DFT results

VN (vanadium nitride) (P6̄m2), dissolved Pd, rich limits set by the pure elements or spontaneous vacancies, ignoring other compounds
functional: RPBE on r²SCAN geometries
remark: the same calculation in r2SCAN missed its lab check; this route is in doubt
activation energy for V-vacancy-mediated diffusion at equilibrium under V-rich conditions, referenced to the most stable site: 6.17 eV
activation energy for N-vacancy-mediated diffusion at equilibrium under V-rich conditions, referenced to the most stable site: 4.85 eV
activation energy for V-vacancy-mediated diffusion at equilibrium under N-rich conditions, referenced to the most stable site: 4.23 eV
activation energy for N-vacancy-mediated diffusion at equilibrium under N-rich conditions, referenced to the most stable site: 10.69 eV

V2N (P-31m), dissolved Au, rich limits set by the pure elements or spontaneous vacancies, ignoring other compounds
functional: optB86b-vdW on r²SCAN geometries
remark: the same calculation in r2SCAN missed its lab check; this route is in doubt
activation energy for V-vacancy-mediated diffusion at equilibrium under V-rich conditions, referenced to the most stable site: 4.99 eV
activation energy for V-vacancy-mediated diffusion at equilibrium under N-rich conditions, referenced to the most stable site: 3.34 eV